With DFT-HSE06, we obtain for Y3RhPd2In2Sn (Amm2) a density of states within about 0.2 eV of the Fermi level of 0.533 states/eV per atom.

Calculations on the (010) Pd3Pt4 surface (Immm) (5.9-Å-thick slab) with HISS yield a density of states within about 0.2 eV of the Fermi level of 1.043 states/eV per atom.

Calculations on Co4Cu (I4/m) with DFT-PBEsol yield a density of states within about 0.2 eV of the Fermi level of 0.911 states/eV per atom, a spin polarisation near the Fermi level of -63.66 %, a shear modulus (Hill average) of 103.0 GPa, a Young's modulus (Hill average) of 268.0 GPa, an elastic constant C11 of 339.6 GPa and an elastic constant C12 of 150.2 GPa.

With optB88-vdW, we obtain for NiPSe3 (R-3) (remark: not the ground state) a density of states within about 0.2 eV of the Fermi level of 0.459 states/eV per atom, a spin polarisation near the Fermi level of -0.92 % and a largest spin moment on one atom of 1.058 μB.

Calculations on the (110) surface of rock-salt GaTe (Fm-3m) (10.2 Å film) with DFT-r2SCAN yield a density of states within about 0.2 eV of the Fermi level of 0.401 states/eV per atom.

Calculations on the (11-20) RhTiGe surface (P63/mmc) (8.6-Å-thick slab) with vdW-DF3-opt1 yield a density of states within about 0.2 eV of the Fermi level of 0.855 states/eV per atom.

With r2SCAN+rVV10, we obtain for the (100) Mo3W4Ta4 surface (C2/m) (14.3-Å-thick slab) a density of states within about 0.2 eV of the Fermi level of 0.700 states/eV per atom.

Calculations on ordered Zr0.25Ti0.75N (I4/mmm) with DFT-HSE06 yield a density of states within about 0.2 eV of the Fermi level of 0.332 states/eV per atom.

Calculations on the (101) Ni3Co2 surface (I4/mmm) (9.7-Å-thick slab) with DFT-r2SCAN yield a density of states within about 0.2 eV of the Fermi level of 0.840 states/eV per atom, a spin polarisation near the Fermi level of -63.96 % and a largest spin moment on one atom of 2.095 μB.

With mBEEF, we obtain for the (10-11) Al7In6 surface (R-3m) (14.3-Å-thick slab) a density of states within about 0.2 eV of the Fermi level of 0.450 states/eV per atom.

Calculations on Al3Co2Mn (P4/mmm) with DFT-PBEsol yield a density of states within about 0.2 eV of the Fermi level of 0.499 states/eV per atom, a spin polarisation near the Fermi level of -18.74 %, a shear modulus (Hill average) of 108.3 GPa, a Young's modulus (Hill average) of 269.4 GPa, an elastic constant C11 of 300.5 GPa and an elastic constant C12 of 116.4 GPa.

With DFT-HSE06, we obtain for the (010) CuSc2Ge2 surface (C2/m) (8.1-Å-thick slab) a density of states within about 0.2 eV of the Fermi level of 0.514 states/eV per atom.

Calculations on the (110) Cu3SrGe2 surface (C2/m) (11.6-Å-thick slab) with WC yield a density of states within about 0.2 eV of the Fermi level of 0.472 states/eV per atom.

Calculations on NaPoSe2 (I41/amd) with DFT-HSE06 yield a density of states within about 0.2 eV of the Fermi level of 0.190 states/eV per atom.

Calculations on the (110) Ti4HfC2N3 surface (I4mm) (8.6-Å-thick slab) with r2SCAN+D3(BJ)-ATM yield a density of states within about 0.2 eV of the Fermi level of 0.308 states/eV per atom.

With HISS, we obtain for the (11-20) SnInCu6 surface (P-6m2) (10.9-Å-thick slab) a density of states within about 0.2 eV of the Fermi level of 0.261 states/eV per atom.

With HISS, we obtain for the (100) FeHf4 surface (I4/m) (11.5-Å-thick slab) a density of states within about 0.2 eV of the Fermi level of 0.593 states/eV per atom, a spin polarisation near the Fermi level of 14.80 % and a largest spin moment on one atom of 2.459 μB.

Calculations on a film, in (110) orientation, of GaNi2Zr (roughly 8 angstroms thick) with MVS yield a density of states within about 0.2 eV of the Fermi level of 0.581 states/eV per atom.

With r2SCAN+SOC, we obtain for AlTa4Si (I422) a density of states within about 0.2 eV of the Fermi level of 0.583 states/eV per atom.

With r2SCAN+D3(BJ), we obtain for a 2D slab of PtSn2TaSe8 (Pm) (2 layers thick) a density of states within about 0.2 eV of the Fermi level of 0.230 states/eV per atom.

With DFT-PBEsol, we obtain for the (001) NpSi surface (Cmcm) (13.6-Å-thick slab) a density of states within about 0.2 eV of the Fermi level of 2.119 states/eV per atom.

With DFT-PBEsol, we obtain for a film, in (001) orientation, of MoNb2Ti4 (~12 Å slab cut parallel to the {11-20} planes of the hexagonal parent structure) a density of states within about 0.2 eV of the Fermi level of 1.445 states/eV per atom.

Calculations on the (100) Rh3ScY2 surface (Cmmm) (9.4-Å-thick slab) with DFT-HSE06 (remark: doubtful) yield a density of states within about 0.2 eV of the Fermi level of 0.479 states/eV per atom.

With DFT (LDA), we obtain for the (100) surface of LaIrRhSnP (P4/nmm) (4.1 Å film) a density of states within about 0.2 eV of the Fermi level of 0.634 states/eV per atom.

With WC, we obtain for Y2IrNi (Fm-3m) a density of states within about 0.2 eV of the Fermi level of 0.566 states/eV per atom and a mean Fermi velocity of 5.844 10⁵ m/s.

Calculations on the (11-20) Pd7Pt2 surface (P-31m) (4.8-Å-thick slab) with DFT-HSE06 yield a density of states within about 0.2 eV of the Fermi level of 1.028 states/eV per atom.

Calculations on the (11-20) surface of Pd3AuSn6 (R-3m) (6.6 Å film) with DFT-HSE06 (remark: doubtful) yield a density of states within about 0.2 eV of the Fermi level of 0.387 states/eV per atom.

With DFT-HSE06, we obtain for a film, in (0001) orientation, of Cr3N2 (approx. thickness 7 Å, O instead of the outermost N) a density of states within about 0.2 eV of the Fermi level of 0.664 states/eV per atom.

Calculations on the (101) Al3Ru2 surface (I4/mmm) (12.0-Å-thick slab) with BLYP yield a density of states within about 0.2 eV of the Fermi level of 0.408 states/eV per atom.

Calculations on the (311) surface of purple plague (AuAl2) (Fm-3m) (5.4 Å film) with vdW-DF2 (remark: doubtful) yield a density of states within about 0.2 eV of the Fermi level of 0.474 states/eV per atom.

With DFT-PBEsol, we obtain for the (11-20) Ti4SiC2Sb surface (P-6m2) (4.7-Å-thick slab) a density of states within about 0.2 eV of the Fermi level of 0.648 states/eV per atom.

Calculations on the (110) surface of RhCu4Zn5 (P4/mmm) (6.3 Å film) with r2SCAN+SOC yield a density of states within about 0.2 eV of the Fermi level of 0.348 states/eV per atom.